cassiterite (SnO2), +1% biaxial strain in the (110) plane by DFT (PBEsol) -> lowest zone-centre optic mode frequency (negative when imaginary) 114.8 cm⁻¹
GeSi3C (R3m) by GFN1-xTB (tight binding) -> lowest zone-centre optic mode frequency (negative when imaginary) 54.18 cm⁻¹
CsCl-type LiAg (Pm-3m), +2% uniaxial strain along [110] by vdW-DF-C09 -> lowest zone-centre optic mode frequency (negative when imaginary) 343.0 cm⁻¹
GaB2As3 (Imm2, orthorhombic), +1% biaxial strain in the (001) plane, other dimensions held by PET-OMat-S (machine-learned potential) -> lowest zone-centre optic mode frequency (negative when imaginary) 104.8 cm⁻¹
antifluorite Mg2Ge (Fm-3m) by DFT (PBE) -> lowest zone-centre optic mode frequency (negative when imaginary) 209.0 cm⁻¹
Ti (P6/mmm, hexagonal), -0.5% uniaxial strain along [11-20] by DFT (PBE) -> lowest zone-centre optic mode frequency (negative when imaginary) 135.6 cm⁻¹
tetragonal HfO2 by DFT (PBE) -> lowest zone-centre optic mode frequency (negative when imaginary) 54.71 cm⁻¹, direction-averaged optical dielectric constant 4.926, mean long-wavelength refractive index 2.219, birefringence (ne − no) -0.111; vs measured: HfO2 (phase not stated): electronic permittivity 4 (refractive index squared), refractive index 2.08 (at 480 nm)
ordered Ga0.75Al0.25As (P3m1, trigonal), +3.6% uniaxial strain along [0001], other dimensions held by GFN1-xTB (tight binding) -> lowest zone-centre optic mode frequency (negative when imaginary) 41.39 cm⁻¹
Zn4SSe2Te (Pm, monoclinic) by Stillinger-Weber (force field) -> lowest zone-centre optic mode frequency (negative when imaginary) 75.65 cm⁻¹
KSn2Cl5 (I4/mcm) by r2SCAN meta-GGA -> lowest zone-centre optic mode frequency (negative when imaginary) -34.70 cm⁻¹, direction-averaged optical dielectric constant 3.806, mean long-wavelength refractive index 1.951, birefringence (ne − no) -0.247
LaSm (P4/mmm, tetragonal) by SevenNet-0 (machine-learned potential) -> lowest zone-centre optic mode frequency (negative when imaginary) 48.80 cm⁻¹
Al3PAs2 (P3m1, trigonal) by MACE-MPA-0 (machine-learned potential) -> lowest zone-centre optic mode frequency (negative when imaginary) 49.16 cm⁻¹
ordered Mg0.4Zn0.6O (R3m, rhombohedral) by MACE-MPA-0 (machine-learned potential) -> lowest zone-centre optic mode frequency (negative when imaginary) 62.49 cm⁻¹
Be2RuPt (P4/mmm), at 6 GPa by CHGNet 0.3.0 (machine-learned potential) -> lowest zone-centre optic mode frequency (negative when imaginary) 59.24 cm⁻¹
NbS2 (P6_3/mmc, hexagonal) by GFN1-xTB (tight binding) -> lowest zone-centre optic mode frequency (negative when imaginary) -30.33 cm⁻¹
ordered Hf0.25Zr0.75S2 (Amm2, orthorhombic) by SevenNet-0 (machine-learned potential) -> lowest zone-centre optic mode frequency (negative when imaginary) 65.66 cm⁻¹